{"compound": "InGaZnO4 in a low-density amorphous state at 5.53 g/cm³", "system": "H atom (neighbours Ga at 1.56 Å (which has 3 O), In at 2.31 Å (4 O); nearest O at 2.58 and 2.76 Å) at an O vacancy holding one H (charge -1; as H on metal; the missing O was bonded to 1 In and 2 Ga; nearest metals Ga at 1.6 Å, In at 2.3 Å, Ga at 2.6 Å, Zn at 3.5 Å and Ga at 3.5 Å)", "method": "HSE06 on r²SCAN geometries", "remark": "such values missed their lab check, which had only other elements; a learned potential made the glass; metals trap two of the electrons, and in HSE06 such forms are almost never as stable as charge +1; includes a lasting rearrangement of the glass", "²H quadrupole coupling C_Q (eQV_zz/h) [MHz]": 0.076, "η (EFG)": 0.13}